Calculated properties

HSE06 run on monoclinic AuCaGaIn (110) surface [C2/m], thickness t = 8.2 Å (remark: doubtful: it includes the strain energy of another functional's geometry) finished: surface energy = 0.9 J/m²
PET-MAD-S 1.6 (machine-learned potential) run on monoclinic Mg₄S₇SeZn₄ [Pm], neutral Vac_S (site 6 of 7), 32-atom cell, chemical potentials of the pure elements finished: formation energy = 4.5 eV
HSE06+D3 run on In5Ga3Te2Se4S2 [Pm] finished: density = 5.139 g/cm³, mean distance to the nearest neighbour = 2.511 Å, lattice constant a = 6.821 Å, lattice constant b = 3.957 Å, lattice constant c = 16.98 Å, β of the conventional cell = 91.24 °
HSE06 run on Hg2Zn3SeTe4 [Cm], I substituting for Te (site 3 of 4), 1 in 12 finished: calculated widest gap near the Fermi level = 0.399 eV, calculated gap between filled and empty levels = 0.000 eV